Calculated properties

Crystal  Theory  Remark  Insulator density [g/cm³]  Optical dielectric constant of the insulator
GaN covered by a-Al$_{2}$Si$_{2}$O$_{7}$  r2SCAN  a learned potential made the glass  2.38  2.26
4H-SiC covered by a-Ti$_{0.6}$La$_{0.4}$O$_{1.54}$N$_{0.17}$  r2SCAN  a learned potential made the glass  4.78  4.69